CaNi₄Sb₂ [P4₂/mnm], Hᵢ⁰, 28-site supercell, all Δμ = 0 relative to the elemental phases by HSE06 hybrid DFT (remark: doubtful: it includes the strain energy of another functional's geometry) → formation energy -0.44 eV